DFT results

Q: What does PBEsol+DMFT give for MnP-type nickel monosilicide (+6.75% shear deformation between [001] and [010])?
A: The largest long-lived d-shell local moment in the paramagnetic state is 0.000 Bohr magnetons, the instantaneous d-shell moment (maximum over sites) is 0.973 Bohr magnetons and the quasiparticle mass enhancement 1/Z is 1.110.

Q: What does evGW0@r²SCAN give for tetragonal lead zirconate titanate 50/50 (Pb2ZrTiO6) (P4/mmm, No. 123)?
A: The calculated minimum direct energy gap is 2.908 eV.